Calculated properties

Calculations on a defect pair of O-site C and an O vacancy defect (CO–VO) in bixbyite In2O3 (charge +1, spin 1/2, about C1 symmetry, nucleus: In with 4 O at 2.06 to 2.30 Å and 1 C at 2.12 Å, 2.12 Å from the atom with the most spin) with PBEsol on HSE06 geometries (remark: this charge is never the stable one) yield a quadrupolar coupling constant CQ of ¹¹⁵In of -308 MHz and a net spin within the atom's Voronoi cell of -0.003 electrons.
Calculations on O-site S (SO) in InGaZnO4 [P2/m, no. 10] (Ga and Zn ordered in rows, charge +1, spin 1/2, on the O site with 2 Ga and 2 Zn at a mean 2.03 Å, about Cs symmetry, nucleus: In with 6 O at 2.14 to 2.24 Å, 4.64 Å from the atom with the most spin, mean of 2 alike) with HSE (remark: this charge is never the stable one) yield a quadrupolar coupling constant CQ of ¹¹⁵In of 201 MHz, an electric field gradient asymmetry parameter of 0.51, a net spin within the atom's Voronoi cell of 0.000 electrons, a spin-up minus spin-down s occupation in the atom's PAW sphere of -0.001 electrons and an atomic d spin population ρd (PAW sphere) of 0.001 electrons.